crystal, symmetry, method, result
AsTe, Fm-3m, r2SCAN+rVV10, volume 25.4 Å³ per atom
Li3NpS3, R-3, DFT (r2SCAN), energy above hull 34 meV/atom; cohesive energy 4.28 eV/atom; density 4.12 g/cm³; formation energy with spin-orbit coupling -1.686 eV/atom
CuCoPu2O8, Cmmm, r2SCAN+U shifted to the HSE06 gap, refractive index at long wavelengths 2.86; electronic permittivity 8.18; birefringence at long wavelengths 0.786; birefringence at 589 nm 0.741; onset of direct absorption at 1 per μm 1.91 eV; theoretical onset above band gap 0.09 eV
Cu2SnP, Pmmn, DFT (r2SCAN), interband ε2 (3 eV) 9.6; interband ε2 (5 eV) 7.2
C7H12Ag3N3O6S, P-1, r2SCAN+rVV10, nearest neighbours (Ag–O) 2.09 Å
Hf2Ni9Sn, P4/mmm, DFT (r2SCAN), states at Fermi level with spin-orbit coupling 0.15 per eV per atom
Sr2Pd4PtSb3, P-4m2, DFT (r2SCAN), width of hyperbolic range 0.00 eV; mean interband ε2 from 800 to 2500 nm 24
YZrMn17, P1, DFT (r2SCAN), theoretical band gap 0.00 eV